Computed values

- 4H-SiC (P6$_{3}$mc, no. 186), substitutional Ti impurity at the Si site neighboring a substitutional O impurity at the C site, 4H polytype, charge -1, spin 1/2, on the hexagonal site of C and the quasi-cubic site of Si, about Cs symmetry, nucleus: Si with 4 C at 1.84 to 1.91 Å, 3.34 Å from the atom with the most spin, mean of 2 alike: PBEsol on HSE06 geometries (remark: the isotropic part lacks core polarization) Si-29 contact hyperfine constant -15.5 MHz, ²⁹Si anisotropic hyperfine parameter b (with A∥ = a + 2b) -0.43 MHz